Computed values

CdSnPAs [I212121] | HSE06 | formation energy per atom -0.17 eV atom⁻¹
Ga3AlAs2Sb2 [Pmm2] | GW (G0W0 from HSE06) | theoretical min. direct gap 1.083 eV
ordered Mg0.5Zn0.5GeP2 [I-4] | r2SCAN+SOC | effective mass of electrons 0.23 mₑ
In2Au2Sn [P-3m1] | revTPSS (remark: doubtful: it includes the strain energy of another functional's geometry) | formation energy per atom -0.11 eV atom⁻¹
rock-salt TiN [Fm-3m], -2.4% biaxial strain in the (111) plane | r2SCAN | ρλ perpendicular to the c-axis 5.785 10⁻¹⁶ Ω m² | ρλ along the c-axis 6.187 10⁻¹⁶ Ω m² | E_strain 21.03 meV atom⁻¹ | mean in-plane stress (negative in compression) -15.59 GPa
SrSi4O9 [C2] | G0W0+BSE | refractive index at 589 nm including excitonic effects 1.733
Ga2AlNSb2 [P3m1] | LDA | cell volume per atom 22.2 Å^3/atom
K2CdSnBi2 [P3m1], on the lattice of K2PbSnBi2 | HSE06 | lowest optical phonon frequency at Γ (imaginary shown as negative) 16.82 cm^-1